First-principles data

ordered PtGe$_{0.5}$Si$_{0.5}$ (space group P4/mmm, no. 123), under 2 GPa pressure / DFT (PBE) / electronic DOS in a window of about ±0.2 eV centered on the Fermi energy 0.503 states/eV per atom / average Fermi velocity 6.444 10⁵ m/s
trigonal Al2GaInSe6 (space group P-3m1, #164) / optB88-vdW / electronic DOS in a window of about ±0.2 eV centered on the Fermi energy 0.430 states/eV per atom
monoclinic SnHfTe3S (space group No. 6), +4.5% shear strain between [010] and [100] / optB86b-vdW (remark: doubtful) / electronic DOS in a window of about ±0.2 eV centered on the Fermi energy 0.224 states/eV per atom
MoNbS$_{4}$ (space group P$\bar{6}$m2, no. 187) / PBE+D3(BJ) / electronic DOS in a window of about ±0.2 eV centered on the Fermi energy 0.429 states/eV per atom